Simulation summary

crystal & space group & case & functional & remark & result \\
\hline
nitrogen substituting for oxygen together with added fluorine near the amorphous Al$_2$O$_3$/amorphous InGaZnO$_4$ interface & - & in the amorphous InGaZnO$_4$, 2.5 Å away from interface 1 & HSE06 & one site in one model; shallow levels aren't counted; includes a wider rearrangement of the stack; a more oxidized form may be more stable & thermodynamically stable charge state with E$_F$ at the valence band maximum of amorphous InGaZnO$_4$ 4 e \\
Si$_3$N$_4$ on (001)-oriented Si & - & N vacancy (charge +1; 4.3 Å into the amorphous Si3N4 from the interface; nearest its centre are Si at 1.6 Å, Si at 1.7 Å and Si at 2.6 Å) in a stack & PBEsol on HSE06 geometries & atoms' shifts narrowly missed their lab check; one small model of the interface & initial-state Si 2p core-level shift (CLS) in binding energy due to the defect for a single atom at 3.3 Å from its centre (higher in value of 2 inequivalent sites there) 0.77 eV; change in Si 2p binding energy on introducing the defect (initial-state model, single atom, lower in value of 2 kinds of site 3.6 Å from the defect centre) 0.18 eV; initial-state Si 2p core-level shift (CLS) in binding energy due to the defect for a single atom at 3.6 Å from its centre (higher in value of 2 inequivalent sites there) 0.33 eV; initial-state N 1s BE with the defect minus that without it, for one atom 3.6 Å from the defect center 1.24 eV \\
bare rutile TiO2(110) & - & C atom (in C2H5; bonded to 3 H and C) of the adsorbed product of the step ZnEt2 → ZnEt* + Et*, coverage 0.87 per nm² & PBEsol ΔSCF on r²SCAN+rVV10 geometries & its lab check passed, but had no case like this; the product may have lower forms & binding energy E$_b$ of the carbon 1s level with respect to the vacuum level of the surface without adsorbates (calibrated to one measured line) 289.85 eV \\
trigonal trisilicon tetranitride & P31c, No. 159 & α-Si$_3$N$_4$-type, uniaxial-stress tension in the [0001] direction, remaining stresses relaxed & PBEsol & not checked against measurements & engineering tensile strain at peak stress 27.5 % \\
a-InGaZnO (In:Ga:Zn = 1:3:6) & - & Zn atom (with a share of the trapped electrons; neighbours O at 1.91, 2.00 and 2.12 Å; nearest metal Zn at 2.48 Å; 3.45 Å from the defect) at interstitial H (charge -1; as a hydroxyl; nearest metals Zn at 2.4 Å, Ga at 2.4 Å, Zn at 2.5 Å, Zn at 2.6 Å and Ga at 2.6 Å) & r²SCAN ΔSCF & not checked against measurements; a learned potential made the glass; metals trap two of the electrons, and in HSE06 such forms are almost never as stable as charge +1; includes a lasting rearrangement of the glass; without the cell's charged background, about 0.2 eV higher per unit of positive charge & XPS chemical shift ΔE$_b$ of the Zn 2p level relative to its mean in the defect-free film 0.19 eV \\
sphalerite (zinc monosulfide) & - & Mg$_{i}$ diffusion, path: the lowest for long-range travel, charge +2 & HSE06 & a rival form or path lies close; not checked against measurements & lowest eigenvalue of the saddle-point elastic dipole tensor relative to the orientation-averaged ground state (positive for lattice expansion) -2.2 eV; intermediate principal component of the activation elastic dipole, saddle point minus orientation-averaged ground state (positive if it expands the crystal) 2.9 eV; highest principal value of the activation elastic dipole tensor (saddle point minus orientation-averaged ground state, positive for expansion) 2.9 eV \\
Zn-doped InAlP$_2$ (P-4m2, 6.25% of Al sites substituted, 6.8×10²⁰ cm⁻³) & - & ordered alloy, periodically repeated neutral dopants, lattice constants fixed at the undoped r2SCAN values, no SOC & r²SCAN & the same calculation in HSE06 missed its lab check & calculated bandgap shift of the undoped host with the same number of holes and a uniform compensating background 0.028 eV; optical effective mass for the same hole doping modelled by a uniform neutralising background instead of dopants 0.666 m0; unscreened intraband plasma energy ħω_p of the undoped host cell charged with an equal number of holes in jellium 1.19 eV \\
copper on Si sites in the tetragonal WSi$_2$(110) / Ta-terminated WC-type TaN(0001) coincidence interface & - & 1 solute per 0.71 nm², 4:9 surface unit cell match, twist angle 0.2°, TaN strain 3.1% and 2.3% & RPBE & the same calculation in r2SCAN missed its lab check; an idealized interface, with no sites tried inside the TaN; the conductor would break within itself first & Rice-Wang change in work of separation per solute atom, solute on the TaN fracture surface (negative if embrittling) 0.48 eV \\
amorphous GeSe$_2$ network & - & reaction Se-Se + HCl → Se-Cl + H-Se of one molecule with one Se-Se bond, at one 2.35 Å bond picked as typical, with the attacked Se bonded to 1 Se and 1 Ge, and the leaving Se to 1 Se and 1 Ge at an angle of 96° to the bond, in the product & r²SCAN+rVV10 & a learned potential made the glass; the attacked bond doesn't fully break & distance of the leaving Se from the Se under attack 2.78 angstrom; d(Se–Cl) between the attacked atom and the Cl from the molecule 2.34 angstrom; separation of the migrating hydrogen from the molecule-derived chlorine 5.57 angstrom; internuclear distance r from the migrating H to the leaving-group Se 1.49 angstrom \\
H* on Al-terminated RuAl(100) with Cl preadsorbed at a coverage of 5.6 nm⁻² & - & slab area 1.07 × 10⁻¹⁴ cm² per cell & RPBE//rev-vdW-DF2 & the same calculation in rev-vdW-DF2 missed its lab check on clean surfaces; the search may have missed a lower arrangement of the layer & E$_f$ [reference species: H$_2$(g)] -0.19 eV; ΔΔE_ads vs. clean surface (positive = weaker binding) -0.03 eV \\
amorphous oxide of In and Zn in the atomic ratio 2:1 & - & O atom (bonded to 3 In and 1 Zn at 2.03 to 2.38 Å), quenched structure 3, no defects & r²SCAN & such values missed their lab check; a learned potential made the glass & ¹⁷O quadrupolar coupling constant C_Q 2.29 MHz; electric field gradient asymmetry parameter 0.23 \\
oxidation of the Ge–Si bond in the SiGe cluster model Ge(SiH$_3$)$_2$(OH)-SiH$_3$ by H$_2$O$_2$ in aqueous solution & - & 3 extra explicit H2O, [etchant] = 1 M, multistep oxidation pathway & PBE0-D3(BJ)/SMD//B3LYP-D4 & this method missed its lab check; the change with temperature is unreliable; ωB97M-V's barriers for Ge and SiGe are far above those from measured etch rates & log10 of the per-bond transition state theory rate in s⁻¹ at 80 °C in 1 M etchant -0.7 \\